First-principles data

reaction Ni(tmeda)Cl2* → Ni(tmeda)Cl* + Cl* on Ni/Si-terminated NiSi(111) precovered with 2.6 Si per nm², 1.54 nm² cell, tmeda: tetramethylethylenediamine by optB88-vdW//rev-vdW-DF2 (remark: the same calculation in rev-vdW-DF2 missed its lab check on clean surfaces' barriers; an adsorbed state may be short-lived; the surface itself rearranges; further bonds break past the saddle) => reaction barrier measured from the adsorbed reactant 0.17 eV
reaction Co(acac)2* → Co(acac)* + acac* on Co/Si-terminated CoSi(100) precovered with 3.8 I per nm², 1.56 nm² cell, acac: acetylacetonate by rev-vdW-DF2 (remark: this method missed its lab check on clean surfaces' barriers; a pose with a barely broken bond is lower; an adsorbed state may be short-lived; the surface itself rearranges; the search may have missed a lower arrangement of the layer; a lower path may have been missed; only an estimate, as no saddle converged) => reaction barrier measured from the adsorbed reactant 0.44 eV
the reaction Al(CH3)2Cl* → Al(CH3)Cl* + CH3* on Al/Sc-terminated Al3Sc(111) precovered with 2.5 Me-amd per nm², 2.03 nm² cell, Me-amd: N,N'-dimethylacetamidinate by r2SCAN+rVV10//rev-vdW-DF2 (remark: the same calculation in rev-vdW-DF2 missed its lab check on clean surfaces' barriers; the layer rearranges into a higher form than its reference, and a lower one may exist) => reaction barrier measured from the adsorbed reactant 0.68 eV, transition-state energy referenced to the vapour-phase reactant -0.65 eV
decomposition of surface-bound SiBr₂I₂ to surface-bound SiBr₂I and I on Si-terminated ZrSi₂(021) (c < a < b) by rev-vdW-DF2 (remark: this method missed its lab check) => reaction barrier measured from the adsorbed reactant 0.00 eV, transition-state energy referenced to the vapour-phase reactant -0.87 eV
conversion of adsorbed 1,3-cyclohexadiene into cyclo[CH₂CHCHCHCHCH]* and H* on Mo(110) precovered with 3.6 PF₃/nm², 1.12 nm² cell, chd: 1,3-cyclohexadiene by RPBE//rev-vdW-DF2 => reaction barrier measured from the adsorbed reactant 0.45 eV, ΔE_a,app (covered − clean), with gas-phase reference states 0.56 eV
reaction Ru(CH2CHCHCH2)(PhEt)* → Ru(PhEt)* + CH2CHCHCH2* on Ru(0001), PhEt: ethylbenzene by rev-vdW-DF2 (remark: this method missed its lab check; a bond is so stretched that an adsorbate may be little more than its pieces; DFT didn't follow the whole path) => reaction barrier measured from the adsorbed reactant 0.65 eV
CCHCHCHCC(ads) → CCHCHCHC(ads) + C(ads) on mixed-terminated (Al/Ru) RuAl(110) by RPBE//rev-vdW-DF2 => reaction barrier measured from the adsorbed reactant 1.45 eV
dissociation step *Ir(CH₂CHCH₂)₃ → *Ir(CH₂CHCH₂)₂ + *CH₂CHCH₂ on O/Ir(111) with 5.0 O atoms per nm² already on the surface, periodic surface cell of 1.61 square nanometres by r2SCAN+rVV10//rev-vdW-DF2 (remark: the same calculation in rev-vdW-DF2 missed its lab check on clean surfaces' barriers; DFT didn't follow the whole path) => reaction barrier measured from the adsorbed reactant 0.17 eV
reaction SiCH3* → CH3* + Si* on Si-terminated HfSi(210) (axes b < c < a) by r2SCAN+rVV10//rev-vdW-DF2 (remark: the same calculation in rev-vdW-DF2 missed its lab check) => reaction barrier measured from the adsorbed reactant 0.78 eV
reaction Cu(hfac)(vtms)* → Cu(hfac)* + vtms* on Al/Cu-terminated η2-CuAl(001) (axes b < c < a), hfac: hexafluoroacetylacetonate, vtms: vinyltrimethylsilane, SiC5H12 by RPBE//rev-vdW-DF2 (remark: it probably has a faster way to split; only an estimate, as no saddle converged) => reaction barrier measured from the adsorbed reactant 0.27 eV, transition-state energy referenced to the vapour-phase reactant -0.99 eV
the reaction Al(CH3)2Cl* → Al(CH3)2* + Cl* on Al/Ni-terminated NiAl(110) precovered with 7.5 CH3 per nm², 0.94 nm² cell by RPBE//rev-vdW-DF2 (remark: an adsorbed state may be short-lived; the layer has a lower arrangement that the search missed; the barrier may be far too high, as the path may not begin at the reactant's lowest pose; the layer rearranges into a higher form than its reference, and a lower one may exist; the reactant is unbound in this method, so this means little) => reaction barrier measured from the adsorbed reactant 1.67 eV
elementary step Mo(NH₂)(PF₃)₅* → Mo(NH₂)(PF₃)₄* + PF₃* on the Mo/N termination of β-Mo₂N(001) by RPBE//rev-vdW-DF2 => reaction barrier measured from the adsorbed reactant 1.21 eV
Al(C₂H₅)₃Cl* → Al(C₂H₅)₃* + Cl* on θ-CuAl₂(101) (Al/Cu-terminated) by r2SCAN+rVV10//rev-vdW-DF2 (remark: the same calculation in rev-vdW-DF2 missed its lab check; only an estimate, as no saddle converged) => reaction barrier measured from the adsorbed reactant 0.29 eV
the reaction Hf(NH3)Br2* → Hf(NH3)Br* + Br* on Hf/N-terminated HfN(100) by RPBE//rev-vdW-DF2 => reaction barrier measured from the adsorbed reactant 0.65 eV
reaction Rh(acac)(cod)* → Rh(acac)* + cod* on Rh(111) precovered with 15.9 Zn per nm², 1.57 nm² cell, acac: acetylacetonate, cod: 1,5-cyclooctadiene by r2SCAN+rVV10//rev-vdW-DF2 (remark: the same calculation in rev-vdW-DF2 missed its lab check on clean surfaces' barriers; only an estimate, as no saddle converged; the slab's lower magnetic state isn't used) => reaction barrier measured from the adsorbed reactant 1.35 eV, transition-state energy referenced to the vapour-phase reactant 0.31 eV
CH₃C* → CH₂C* + H* on the Al-terminated Ni₂Al₃(101̄1) surface by r2SCAN+rVV10//rev-vdW-DF2 (remark: the same calculation in rev-vdW-DF2 missed its lab check) => reaction barrier measured from the adsorbed reactant 1.38 eV